DFT results

Task: estimate the DFT-PBEsol result for a P atom occupying an As lattice site (P(As)) (8-fold site) in Sr2Ag4SbAs3 (C222) (1/9 substitution).
Answer: density of states within about 0.4 eV of the Fermi energy 0.247 states/eV per atom

Q: What does DFT-PBEsol give for a C atom occupying a P lattice site (C(P)) in CrPd5P (P4/mmm) (1/4 substitution)?
A: The density of states within about 0.4 eV of the Fermi energy is 0.708 states/eV per atom, the spin polarisation in the vicinity of the Fermi level is 69.94 %, the total magnetic moment per cell is 12.86 μB and the largest local magnetic moment (spin contribution) is 3.053 μB.